At the r2SCAN level, the (001) surface of FeCo4Ni4 in I4/mmm (3.5 Å film) shows an average distance from each atom to its closest neighbor of 2.406 angstrom, a separation of the film's two opposite outermost atomic planes of 1.812 angstrom and a shortest interatomic distance of 2.396 angstrom.

At the r2SCAN level, orthorhombic Co1 Ga4 Ir1 Sc2 (010) in Amm2, #38 (film thickness 6.1 Å) shows an average distance from each atom to its closest neighbor of 2.501 angstrom, a separation of the film's two opposite outermost atomic planes of 4.211 angstrom and a shortest interatomic distance of 2.378 angstrom.

At the HSE06+D3 level, a sheet of IrPS3Se in C2/m (2 layers) shows an average distance from each atom to its closest neighbor of 2.132 angstrom, a height difference Δz between the highest and lowest atoms of 9.428 angstrom and a mean interlayer d-spacing of 6.090 angstrom.

According to r2SCAN, hexagonal Lu1 P1 Pt1 (11-20) in P-6m2, #187 (film thickness 4.1 Å) has an average distance from each atom to its closest neighbor of 2.507 angstrom, a separation of the film's two opposite outermost atomic planes of 2.131 angstrom and a shortest interatomic distance of 2.366 angstrom.

According to HSE06, the (001) surface of Ca2PN3 in Cmce (5.6 Å film) has an average distance from each atom to its closest neighbor of 1.855 angstrom, a separation of the film's two opposite outermost atomic planes of 4.409 angstrom and a shortest interatomic distance of 1.595 angstrom.

According to PBEsol, a film with its surfaces parallel to the (10-10) planes of O1 Zr3 (around 8 angstroms thick, outermost oxygen swapped out for sulfur) has an average distance from each atom to its closest neighbor of 2.273 angstrom, a height difference Δz between the highest and lowest atoms of 7.747 angstrom and a distance from a substituent to the closest unsubstituted atom of the slab of 2.467 angstrom.

At the HSE06+D3 level, a nanosheet of monoclinic Al1 B3 N2 P2 in Cm, #8 (2 ML) shows an average distance from each atom to its closest neighbor of 1.606 angstrom, a height difference Δz between the highest and lowest atoms of 9.707 angstrom and a mean interlayer d-spacing of 6.327 angstrom.

According to r2SCAN, hexagonal Cd1 K4 Mg1 Sn2 (11-20) in P-6m2, #187 (film thickness 5.2 Å) has an average distance from each atom to its closest neighbor of 3.172 angstrom, a separation of the film's two opposite outermost atomic planes of 3.643 angstrom and a shortest interatomic distance of 2.724 angstrom.

According to r2SCAN, triclinic Ba1 Si1 Te3 (100) in P-1, #2 (film thickness 16.9 Å) has an average distance from each atom to its closest neighbor of 2.701 angstrom, a separation of the film's two opposite outermost atomic planes of 14.88 angstrom and a shortest interatomic distance of 2.465 angstrom.

At the r2SCAN level, cubic Mg1 Rh1 Ru1 Si1 (110) in F-43m, #216 (film thickness 8.4 Å) shows an average distance from each atom to its closest neighbor of 2.504 angstrom, a separation of the film's two opposite outermost atomic planes of 7.154 angstrom and a shortest interatomic distance of 2.450 angstrom.

According to PBEsol, a film with its surfaces parallel to the (110) planes of Mn1 N3 Sr1 Zr1 (about 9 Å thick, orientation given in the ordered crystal's axes, with barium in place of the outermost strontium) has an average distance from each atom to its closest neighbor of 2.007 angstrom, a height difference Δz between the highest and lowest atoms of 9.182 angstrom and a distance from a substituent to the closest unsubstituted atom of the slab of 2.558 angstrom.

According to PBEsol, a film with its surfaces parallel to the (10-10) planes of Co1 Ge1 Sc1 (about 11 Å thick, orientation given in the ordered crystal's axes, with hafnium in place of the outermost scandium) has an average distance from each atom to its closest neighbor of 2.511 angstrom, a height difference Δz between the highest and lowest atoms of 9.752 angstrom and a distance from a substituent to the closest unsubstituted atom of the slab of 2.596 angstrom.

At the HSE06+D3 level, a nanosheet of monoclinic Ca1 Cl1 O1 in C2/m, #12 (layer number N = 1) shows an average distance from each atom to its closest neighbor of 2.197 angstrom, a height difference Δz between the highest and lowest atoms of 5.773 angstrom, a unit cell dimension a of 4.336 angstrom and a cell parameter along the b axis of 6.248 angstrom.

At the r2SCAN level, monoclinic Cu2 O5 Y2 (100) in C2/m, #12 (film thickness 11.5 Å) shows an average distance from each atom to its closest neighbor of 1.970 angstrom, a separation of the film's two opposite outermost atomic planes of 9.895 angstrom and a shortest interatomic distance of 1.865 angstrom.

At the r2SCAN level, trigonal Cu1 Ga3 Sc2 (11-20) in P3m1, #156 (film thickness 6.3 Å) shows an average distance from each atom to its closest neighbor of 2.609 angstrom, a separation of the film's two opposite outermost atomic planes of 4.660 angstrom and a shortest interatomic distance of 2.408 angstrom.

At the r2SCAN level, tetragonal Mg1 Sr1 Zn1 (001) in P4/nmm, #129 (film thickness 8.0 Å) shows an average distance from each atom to its closest neighbor of 3.042 angstrom, a separation of the film's two opposite outermost atomic planes of 5.477 angstrom and a shortest interatomic distance of 2.861 angstrom.

According to HSE06, the (110) surface of Sr4CaO5 in I4/m (5.6 Å film) has an average distance from each atom to its closest neighbor of 2.360 angstrom, a separation of the film's two opposite outermost atomic planes of 4.266 angstrom and a shortest interatomic distance of 2.337 angstrom.

According to r2SCAN, the (100) surface of W4Mo in I4/m (7.0 Å film) has an average distance from each atom to its closest neighbor of 2.618 angstrom, a separation of the film's two opposite outermost atomic planes of 5.951 angstrom and a shortest interatomic distance of 2.585 angstrom.

According to r2SCAN, tetragonal Ge2 Mg1 Sr1 Zn1 (100) in I-4m2, #119 (film thickness 10.9 Å) has an average distance from each atom to its closest neighbor of 2.724 angstrom, a separation of the film's two opposite outermost atomic planes of 9.378 angstrom and a shortest interatomic distance of 2.506 angstrom.

According to HSE06, rhombohedral ordered Mg0.2Cd0.8S (11-20) in R3m, #160 (film thickness 4.1 Å) has an average distance from each atom to its closest neighbor of 2.433 angstrom, a separation of the film's two opposite outermost atomic planes of 2.448 angstrom and a shortest interatomic distance of 2.360 angstrom.

According to PBEsol, tetragonal Co5 Cr1 Ga4 (110) in P4/mmm, #123 (film thickness 6.0 Å) has an average distance from each atom to its closest neighbor of 2.394 angstrom, a separation of the film's two opposite outermost atomic planes of 4.388 angstrom and a shortest interatomic distance of 2.271 angstrom.

According to HSE06, tetragonal Ag3 Cl4 Li1 (100) in I-42m, #121 (film thickness 5.8 Å) has an average distance from each atom to its closest neighbor of 2.350 angstrom, a separation of the film's two opposite outermost atomic planes of 5.947 angstrom and a shortest interatomic distance of 2.284 angstrom.

At the HSE06 level, trigonal As2 Ca2 Ra1 (11-20) in P-3m1, #164 (film thickness 12.2 Å) shows an average distance from each atom to its closest neighbor of 3.012 angstrom, a separation of the film's two opposite outermost atomic planes of 9.680 angstrom and a shortest interatomic distance of 2.866 angstrom.

At the r2SCAN level, orthorhombic Ir1 Y1 Zn1 (100) in Cmcm, #63 (film thickness 8.3 Å) shows an average distance from each atom to its closest neighbor of 2.582 angstrom, a separation of the film's two opposite outermost atomic planes of 6.406 angstrom and a shortest interatomic distance of 2.525 angstrom.